Within r2SCAN, an added fluorine atom in amorphous Ta4N5 (in one cell, at the highest saddle of the easiest endless path, with nearby atoms Ta 2.18, Ta 2.21, N 2.29, N 2.42, N 2.43 Å away) (remark: a learned potential made the glass; no mode is imaginary here, as the unstable one also moves the host) is found to have a vibrational frequency ν_min of F (lowest of 3 modes, fixed host) of 288 1/cm, a middle of the three F normal-mode frequencies in a rigid host of 335 1/cm and a highest of the three local vibrational mode (LVM) frequencies of F in the frozen host of 373 1/cm. Within rev-vdW-DF2, the TS for inward diffusion of F at Si-terminated TaSi2(10-12) (1.0 F atoms per nm², between the lowest-energy surface and subsurface (depth ≤ 2.15 Å) sites) is found to have a F vib. freq. (fixed host, lower of 2 modes ⊥ to path) of 263 1/cm and a ν_⊥(F) (higher of two modes perpendicular to the path, fixed host) of 457 1/cm. Within rev-vdW-DF2, the fluorine atom adsorbed on the (111) surface of platinum (5 F adatoms per cell (10.6 nm⁻²), the most weakly bound one in its preferred site while the rest remain adsorbed) is found to have a vibrational wavenumber of F in the frozen host (lowest of its three modes) of 87 1/cm, a second lowest of the three F normal-mode frequencies in a rigid host of 102 1/cm and a largest of the three fluorine vibration frequencies in the rigid-lattice approximation of 343 1/cm. an extra F atom in amorphous Ti35Al15N50 (in one cell, at the most stable site, with nearby atoms Al 1.84, Ti 2.15, Ti 2.35, Ti 2.47 Å away) was studied in r2SCAN (remark: a learned potential made the glass), where its vibrational frequency ν_min of F (lowest of 3 modes, fixed host) equals 217 1/cm, its middle of the three F normal-mode frequencies in a rigid host equals 352 1/cm and its highest of the three local vibrational mode (LVM) frequencies of F in the frozen host equals 425 1/cm. Within rev-vdW-DF2, F at a subsurface interstitial site of Ru(0001) (least strongly bound atom of the F adlayer (10.5 nm⁻², 6 per cell), lowest-energy site at a depth of 2.15 to 4.3 Å, other adatoms remaining on the surface) is found to have a vibrational wavenumber of F in the frozen host (lowest of its three modes) of 447 1/cm, a second lowest of the three F normal-mode frequencies in a rigid host of 450 1/cm and a largest of the three fluorine vibration frequencies in the rigid-lattice approximation of 581 1/cm. F at a subsurface interstitial site of Cu(111) (2.0 F atoms/nm², lowest-energy site 2.15–4.3 Å below the surface) was studied in rev-vdW-DF2, where its vibrational wavenumber of F in the frozen host (lowest of its three modes) equals 304 1/cm, its second lowest of the three F normal-mode frequencies in a rigid host equals 312 1/cm and its largest of the three fluorine vibration frequencies in the rigid-lattice approximation equals 419 1/cm. Within rev-vdW-DF2, the transition state for diffusion of F into the Al/Rh-terminated RhAl(110) surface (1.3 F atoms/nm², between its most stable site on the surface and that 2.15 to 4.3 Å deep) is found to have a F vib. freq. (fixed host, lower of 2 modes ⊥ to path) of 346 1/cm and a ν_⊥(F) (higher of two modes perpendicular to the path, fixed host) of 493 1/cm. subsurface interstitial F under the Ni/Si-terminated NiSi(111) surface (axes b < a < c, the most weakly bound atom of an adsorbed layer of 10.4 F atoms/nm² (8 per cell), with the others left on the surface, most stable site up to 2.15 Å deep) was studied in rev-vdW-DF2 (remark: metastable, as a structure with another adatom moved lies lower), where its vibrational wavenumber of F in the frozen host (lowest of its three modes) equals 151 1/cm, its second lowest of the three F normal-mode frequencies in a rigid host equals 320 1/cm and its largest of the three fluorine vibration frequencies in the rigid-lattice approximation equals 472 1/cm. atomic F on the Al-terminated θ-CuAl2(001) surface (7 F adatoms per cell (9.6 nm⁻²), the most weakly bound one in its preferred site while the rest remain adsorbed) was studied in rev-vdW-DF2 (remark: the layer reconstructs the surface, and other reconstructions may be lower), where its vibrational wavenumber of F in the frozen host (lowest of its three modes) equals 156 1/cm, its second lowest of the three F normal-mode frequencies in a rigid host equals 294 1/cm and its largest of the three fluorine vibration frequencies in the rigid-lattice approximation equals 464 1/cm. Within rev-vdW-DF2, subsurface F_i in CoSi2(111) (Si termination) (least tightly bound of 5 adsorbed F per cell (10.1 per nm²), incorporated at its most favorable site up to 2.58 Å into the slab, with the others kept on the surface) (remark: a whole plane shifted sideways, so it may depend on the slab's size; metastable, as a structure with a displaced host atom lies lower) is found to have a vibrational wavenumber of F in the frozen host (lowest of its three modes) of 177 1/cm, a second lowest of the three F normal-mode frequencies in a rigid host of 307 1/cm and a largest of the three fluorine vibration frequencies in the rigid-lattice approximation of 466 1/cm. Within r2SCAN, an added fluorine atom in amorphous TiN (single cell, lowest-energy site, Ti neighbors at 2.07, 2.14 and 2.57 Å) (remark: a most stable site has a host atom moved to another place, and a lower one may have been missed; a learned potential made the glass) is found to have a vibrational frequency ν_min of F (lowest of 3 modes, fixed host) of 164 1/cm, a middle of the three F normal-mode frequencies in a rigid host of 191 1/cm and a highest of the three local vibrational mode (LVM) frequencies of F in the frozen host of 338 1/cm. Within rev-vdW-DF2, F at a subsurface interstitial site of the Al/Ir-terminated IrAl(110) surface (least strongly bound atom of the F adlayer (9.8 nm⁻², 5 per cell), lowest-energy site at a depth of 2.15 to 4.3 Å, other adatoms remaining on the surface) (remark: the layer reconstructs the surface, and other reconstructions may be lower; a whole plane shifted sideways, so it may depend on the slab's size; metastable, as a structure with a displaced host atom lies over 1 eV lower) is found to have a vibrational wavenumber of F in the frozen host (lowest of its three modes) of 237 1/cm, a second lowest of the three F normal-mode frequencies in a rigid host of 247 1/cm and a largest of the three fluorine vibration frequencies in the rigid-lattice approximation of 395 1/cm. atomic F on the Al/Sc-terminated Al3Sc(111) surface (1.1 F atoms/nm², most stable site) was studied in rev-vdW-DF2, where its vibrational wavenumber of F in the frozen host (lowest of its three modes) equals 110 1/cm, its second lowest of the three F normal-mode frequencies in a rigid host equals 259 1/cm and its largest of the three fluorine vibration frequencies in the rigid-lattice approximation equals 369 1/cm. Within rev-vdW-DF2, the transition state for diffusion of F into the Si-terminated C54-TiSi2(111) surface (axes a < b < c, the most weakly bound atom of an adsorbed layer of 10.3 F atoms/nm² (7 per cell), with the others left on the surface, between its most stable site up to 2.15 Å deep and that 2.15 to 4.3 Å deep) (remark: the clean surface is partly reconstructed; the layer reconstructs the surface, and other reconstructions may be lower; the saddle leads to a state with a displaced host atom) is found to have a F vib. freq. (fixed host, lower of 2 modes ⊥ to path) of 250 1/cm and a ν_⊥(F) (higher of two modes perpendicular to the path, fixed host) of 395 1/cm.